Computed values

Q: What does TASK give for Ga4PAs3 [I-42m] (-3% biaxial strain in the (001) plane) (remark: doubtful)?
A: The electron band mass is 0.09 m_e.
Experimentally, GaP0.25As0.75 (alloy, F-43m) has an electron mass of 0.15 m_e (5.7e+18 carriers per cm³, 300 K, n-type, reflectivity and Faraday rotation).